{"formula": "gaseous TaCl3(OiPr)", "case": "name: trichloro(isopropoxo)tantalum", "xc": "ωB97M-V//ωB97X-D3(BJ)", "remark": "spin-contaminated", "anion relaxation energy (E_relaxed − E_neutral geometry) [eV]": -0.72}
{"formula": "gaseous IrBr", "case": "name: iridium monobromide", "xc": "ωB97M-V//ωB97X-D3(BJ)", "remark": "a ground state's spin is unsure", "anion relaxation energy (E_relaxed − E_neutral geometry) [eV]": -0.16}